First-principles data

According to RPBE//r2SCAN+rVV10, the removal of one surface atom as HfCl4(g) on chlorine-modified amorphous HfO<sub>2</sub> (bare starting surface, 7.5 substitutions/nm², each replacing one O with 2 Cl) (1.20 nm² supercell) (remark: not checked against measurements; a rebuilt layer, which a real surface needn't reach; an upper bound; one patch of a glass that a learned potential made; the slab may be too thin) has a removal energy of the most easily removed site found, with surface species providing any ligands of 0.00 eV. At the r2SCAN+rVV10 level, the etch step (*Si)2(*SiH)GeH + H2O2(g) → (*Si)(*SiH)GeH(OH) + *Si(OH) (H2O2 breaking the Ge-Si back bond) on H-terminated Si<sub>0.5</sub>Ge<sub>0.5</sub>(100)-(2×1) surface with one H per dimer atom (initial bond lengths at one Ge site: Ge–H 1.54 Å, Ge–Si 2.40, 2.41, 2.44 Å, cell area 1.22 nm²) (remark: not checked against measurements; one random arrangement of the alloy) shows a reactant adsorption energy before reaction (negative means binding) of -0.31 eV and an E(product) − E(separated reactants) of -3.55 eV. According to RPBE on rescaled r2SCAN geometries, an unsupported (111) film with a thickness of 0.22 nm, made of Rh (No. 225) (number of atomic layers N = 1) has a max. site magnetic moment of 1.24 μ_B and a net total of the atom-resolved magnetic moments (1-atom cell) of 1.24 μ_B. According to HISS, Cl_i defect in amorphous Ga-Zn oxide, cation ratio Ga:Zn = 1:2 (at a site where it rests at charge -1 as a chloride ion, with Cl bonded to Zn at 2.27 Å, Fermi level at the conduction band minimum, against ½Cl2) (remark: a learned potential made the glass; not checked against measurements; one site in one model) has a charged-state formation energy (q = -1) of -2.33 eV. According to CCSD(T)//PBE0-D3(BJ), the gas-phase reaction SiCl4 + NH3 → SiCl3(NH2) + HCl has a ΔH_298K for the reaction of 13.4 kJ mol⁻¹. According to ωB97X-D3(BJ), the transition state of the gas-phase ligand exchange Mo(CH2CHCH2)Cp(CO)2 + BH3 → MoHCp(CO)2 + BH2CH2CHCH2 (singlet path, step 1 of 2) has an imaginary-mode wavenumber (magnitude) of 219 cm^-1, a length of the extra molybdenum-boron bond connecting the two reaction partners of 2.87 angstrom, a Mayer bond order (MBO) of the additional Mo–B bond linking the reactants of 0.20 and a Σq_Hirshfeld (atoms of reactant 1) of 0.43 e. According to r2SCAN+rVV10, a shorted capacitor of wurtzite AlN (0001) between SrO-ended SrMoO3(001) electrodes (8 cation planes thick, cubic perovskite SrMoO3 strained to fit the film, single domain, planes counted from the interface that the polarization points away from) (remark: not checked against measurements; an electrode reconstructed; an interface reacted) has a cation ⟨q<sub>Bader</sub>⟩ in cation layer 7 of 2.39 e and a cation ⟨q<sub>Bader</sub>⟩ in cation layer 8 of 2.23 e. According to HSE06 on r2SCAN geometries, an O atom (of a hydroxyl; neighbours Zn at 2.01 Å (which has 4 O), Zn at 2.06 Å (4 O), In at 2.34 Å (6 O); H at 0.968 Å; 0.97 Å from the defect) at interstitial H (charge -1; as a hydroxyl; nearest metals Zn at 2.6 Å, Zn at 2.7 Å, Zn at 2.8 Å, In at 2.9 Å and In at 3.3 Å) in a-InGaZnO<sub>4</sub> model prepared by cooling at 270 K/ps (remark: such values missed their lab check; a learned potential made the glass; metals trap two of the electrons, and in HSE06 such forms are almost never as stable as charge +1; includes a lasting rearrangement of the glass) has an electric quadrupole coupling constant C_Q of the O-17 nucleus of -6.70 MHz and a quadrupolar asymmetry of 0.50. At the rev-vdW-DF2 on r2SCAN+rVV10 geometries level, one tungsten atom on free-standing graphene with a six-atom hole (one ring) whose 6 rim atoms each carry one hydrogen atom (remark: not checked against measurements; a trap on the path costs more to leave) shows a permeation barrier across the sheet, referenced to the landing site of 0.62 eV. At the harmonic transition-state theory on RPBE//rev-vdW-DF2 level, the reaction TiBr3* → TiBr2* + Br* on Si-terminated C54-TiSi2(111) shows a log10(k<sub>1</sub>/s⁻¹), forward step, T = 200 °C of 13.0, a log10(k<sub>1</sub>/s⁻¹), forward step, T = 300 °C of 13.0, a log10(k<sub>1</sub>/s⁻¹), forward step, T = 400 °C of 12.9 and a common logarithm of the rate constant of the back reaction in s⁻¹ per site, at 300 °C and unit coverages of 10.8. At the ωB97M-V/SMD//B3LYP-D4 level, aqueous-phase Ge–H bond breaking induced by OH⁻ in the GeH(SiH<sub>3</sub>)F–H cluster representing SiGe (extra explicit waters: 3, etchant: 1 M, mechanism: associative) (remark: this method missed its lab check) shows a ΔG of the reactant complex vs. separated reactants (25 °C) of 31.3 kJ mol⁻¹, a Gibbs free energy of the first intermediate (adduct) relative to the separated reactants at 25 °C of -9.9 kJ mol⁻¹, a Gibbs free energy of the second intermediate (bond cleaved, new group on the central atom) relative to the separated reactants at 25 °C of 88.8 kJ mol⁻¹ and a ΔG of the product complex vs. separated reactants (25 °C) of -24.8 kJ mol⁻¹. At the LAK + Boltzmann transport with a constant mean free path level, ScIr<sub>3</sub>B<sub>4</sub> (No. 176) (structure optimized with r2SCAN) (remark: the same calculation in r2SCAN missed its lab check) shows a 295 K ordinary Hall coeff. (low field, B along a, − for electrons, + for holes) of 33.3 ×10⁻¹⁰ m³/C, a weak-field ordinary Hall constant at 295 K for a c-axis field (positive if hole-like) of 14.0 ×10⁻¹⁰ m³/C and an orientation-averaged normal Hall coefficient at 295 K (low field, negative for n-type conduction) of 26.8 ×10⁻¹⁰ m³/C.